Computed values

Formula; Space group; System; Functional; Remark; Result; lab value
monoclinic Ti4CN3; C2/m; -; MACE-MPA-0 (machine-learned potential); -; "shear modulus (Hill average) 192.9 GPa; Young's modulus (Hill average) 467.8 GPa"; -
monoclinic Sc2GaN3; C2/m; -; DFT-PBEsol; -; hole mass (harmonic mean over directions) 0.411 m_e; -
CdZnO2; Pmc21; P1 order with 67% unlike pairs; DFT-r2SCAN; -; energy of formation -1.4 eV/atom; -
tetragonal ordered W0.5Mo0.5O3; P4/nmm; +1% biaxial strain in the (110) plane, other dimensions held; DFT-PBEsol; -; "energy relative to the unstrained cell 2.862 meV/atom; mean in-plane stress, positive in tension 3.527 GPa"; -
monoclinic ordered Hf0.125Ti0.875Si; Cm; -; DFT (LDA); -; energy of formation -0.9 eV/atom; -
GaAl2N3; P3m1; +2% biaxial strain in the (11-20) plane, other dimensions held; DFT-PBEsol; -; static permittivity 10; -
orthorhombic TiMnGa2; Cmmm; -; AM05; -; "density of states within about 0.2 eV of the Fermi level 0.659 states/eV per atom; spin polarisation near the Fermi level 4.41 %; largest spin moment on one atom 2.405 μB"; -
orthorhombic MgSn2O5; Cmcm; -; DFT-PBEsol; -; longest distance from O to its first shell of neighbours 2.243 Å; -
monoclinic Ti2NbMoC4; P2/m; -; DFT-PBE; -; calculated band gap 0.0 eV; -
tetragonal Sr2SnTiO6; I4/m; -0.5% biaxial strain in the (100) plane; rigid-ion Morse (force field); -; volume 13 Å³/atom; -
MoSeTe; P-6m2; -; GW (G₀W₀@LDA); doubtful; calculated smallest direct gap 0.884 eV; -
D03-ordered Fe3Al; -; -; DFT-PBEsol; -; "density 7.030 g/cm³; mean distance to the nearest neighbour 2.462 Å; lattice constant a 5.685 Å; mean distance from the Al site to its 8 nearest neighbours 2.462 Å"; density = 6.7 g/cm³, a = 5.792 Å (BiF3 type (D03))